Simulation summary

Within DFT-r2SCAN, Cd3ZnSe2Te2 [Amm2] is found to have an a-axis length of 4.392 Å, a b-axis length of 8.863 Å and a unit-cell parameter c of 12.45 Å.
Within DFT-PBEsol, Co substituting for Ni (9-fold site) in MgScNi [P31m] (1 in 9) is found to have a density of states N(E) averaged over approximately E_F ± 0.4 eV of 0.822 states/eV per atom.
LaLuSc₂Se₆ [P3m1] was studied in DFT-PBEsol, where its a-axis length equals 4.400 Å and its unit-cell parameter c equals 14.72 Å.
Within DFT-PBEsol, the (101) surface of Fe3Pt2Ni [P4/mmm] (10.3 Å film) is found to have a work function Φ of 4.6 eV.
BaAg2SiSTe3 [P1] was studied in DFT-HSE06, where its calculated largest E_g near the Fermi energy equals 1.164 eV and its calculated energy of the lowest unoccupied state relative to the highest occupied state equals 1.164 eV.
O substituting for S in AuGaS2 [R-3m] (1 in 14) was studied in DFT-r2SCAN, where its a-axis length equals 3.561 Å, its unit-cell parameter c equals 21.31 Å, its average distance from the dopant site to its 4 nearest neighbors equals 2.118 Å and its ΔV_atom/V_atom equals -3.289 %.
Within DSH, a neutral N interstitial in In2Ga2AlN5 [Cm] (30-atom cell) is found to have a calculated energy of the lowest unoccupied state relative to the highest occupied state of 0.771 eV, a net spin magnetization integrated over the cell of 1 μB and a largest single-site spin moment (m_max) of 0.304 μB.
A (0001)-oriented surface of Y₄Ru₂Ag [R-3m] (7.7 Å thick film) was studied in DFT-HSE06 (remark: doubtful: it includes the strain energy of another functional's geometry), where its surface energy γ equals 1.0 J/m2.